DFT results

crystal  space group  system  functional  remark  result
HfPt3Si4  #6  ε = +2.4% along [100], all other strain components zero  PET-MAD-S 1.6 (machine-learned potential)  -  strain energy Es 6.563 meV/atom; stress along the uniaxial loading direction (positive for tension) 5.246 GPa
HfS4Sn  #156  shear strain of +2.25% between the [1-100] and [11-20] directions  PET-OMAD-S+D3(BJ) (machine-learned potential)  -  strain energy Es 1.720 meV/atom; stress in shear 1.165 GPa
GaIn3N4  #6  biaxially strained by +1.5% in the (001) plane  PBE  -  strain energy Es 4.549 meV/atom; mean in-plane stress σ∥ (positive = tensile) 3.335 GPa
NiSi2  #225  -2% uniaxial strain parallel to [110]  PET-MAD-S 1.6 (machine-learned potential)  -  strain energy Es 3.817 meV/atom; stress along the uniaxial loading direction (positive for tension) -4.708 GPa
GeHfO8Si2  #44  biaxially strained by +1% in the (001) plane  PET-MAD-S 1.6+D3(BJ) (machine-learned potential)  -  strain energy Es 2.406 meV/atom; mean in-plane stress σ∥ (positive = tensile) 4.057 GPa
GeO4Sn  #65  shear strain of +5.4% between the [001] and [010] directions  PBE  -  strain energy Es 7.124 meV/atom; stress in shear 3.741 GPa
CoGeIrSi  #4  biaxially strained by +3% in the (001) plane  PBE  -  strain energy Es 15.44 meV/atom; mean in-plane stress σ∥ (positive = tensile) 5.496 GPa
As3Ga4Sb  #160  biaxially strained by -1.6% in the (0001) plane  PET-OMAD-S (machine-learned potential)  -  strain energy Es 5.154 meV/atom; mean in-plane stress σ∥ (positive = tensile) -2.175 GPa
MoS4W  #187  biaxially strained by +1.5% in the (0001) plane  PET-OMat-S+D3(BJ) (machine-learned potential)  -  strain energy Es 6.474 meV/atom; mean in-plane stress σ∥ (positive = tensile) 3.858 GPa
O5TaV  #12  biaxially strained by +1% in the (001) plane  PET-OMat-S (machine-learned potential)  -  strain energy Es 1.668 meV/atom; mean in-plane stress σ∥ (positive = tensile) 1.648 GPa
Ge3N8SiSn2  #6  biaxially strained by -1% in the (001) plane  PBE  -  strain energy Es 2.307 meV/atom; mean in-plane stress σ∥ (positive = tensile) -2.596 GPa
matlockite (PbFCl)  P4/nmm  -2.25% biaxial strain in the (001) plane  CHGNet 0.3.0 (machine-learned potential)  -  strain energy Es 2.631 meV/atom; mean in-plane stress σ∥ (positive = tensile) -0.908 GPa
gray antimony (Sb)  -  biaxially strained by -0.5% in the (0001) plane  PBEsol  -  strain energy Es 0.478 meV/atom; mean in-plane stress σ∥ (positive = tensile) -0.511 GPa
TaPtS4  -  sheet, +4.5% biaxial strain in its plane  PET-MAD-S 1.6 (machine-learned potential)  -  strain energy Es 33.57 meV/atom; mean in-plane 2D stress (positive = tensile) 3.152 N/m
Hf2S6Ti  -  sheet, biaxial in-plane strain ε = +0.5%  PET-MAD-S 1.6 (machine-learned potential)  -  strain energy Es 0.491 meV/atom; mean in-plane 2D stress (positive = tensile) 0.420 N/m
NbO5Ta  #10  biaxially strained by +0.75% in the (001) plane  MACE-MPA-0 (machine-learned potential)  doubtful: it relaxed to a cell whose proportions differ from the given one's by over 8%  strain energy Es 0.438 meV/atom; mean in-plane stress σ∥ (positive = tensile) 0.533 GPa
O4TaY  #4  biaxially strained by +0.8% in the (001) plane  PET-OMat-S+D3(BJ) (machine-learned potential)  -  strain energy Es 1.694 meV/atom; mean in-plane stress σ∥ (positive = tensile) 2.807 GPa
N7Ti4V3  #12  ε = +2% along [100], all other strain components zero  GFN1-xTB (tight binding)  -  strain energy Es 3.578 meV/atom; stress along the uniaxial loading direction (positive for tension) 6.472 GPa
C  -  sheet, +4.8% in-plane uniaxial strain perpendicular to the shortest lattice vector, other dimensions fixed  LCBOP (force field)  -  strain energy Es 55.89 meV/atom; in-plane uniaxial stress (+ tensile, − compressive) 13.53 N/m
Na2LiF3  P-3m1  +2% biaxial strain in the (0001) plane  PBEsol+D3(BJ)  -  strain energy Es 3.062 meV/atom; mean in-plane stress σ∥ (positive = tensile) 2.208 GPa
CaC2-type BaO2  -  -1% uniaxial strain parallel to [100]  PET-OMat-S (machine-learned potential)  -  strain energy Es 0.521 meV/atom; stress along the uniaxial loading direction (positive for tension) -0.963 GPa
Pb8S7Se  #10  (001)-plane biaxial strain: +1.5%, cell clamped out of plane  r2SCAN  -  strain energy Es 4.528 meV/atom; mean in-plane stress σ∥ (positive = tensile) 1.803 GPa
O4SiTi  #3  -2.4% uniaxial strain parallel to [010]  SevenNet-0 (machine-learned potential)  -  strain energy Es 2.115 meV/atom; stress along the uniaxial loading direction (positive for tension) -1.628 GPa
Al2LaO6Y  #121  ε = +2.4% along [110], all other strain components zero  PBEsol  -  strain energy Es 5.605 meV/atom; stress along the uniaxial loading direction (positive for tension) 7.078 GPa